S1 Se3 Sn1 Zn3 in Pmm2
functional: r²SCAN
ΔHf: -0.63 eV/atom

HfAuIn in P4/nmm
functional: GGA-PBEsol
ΔHf: -0.35 eV/atom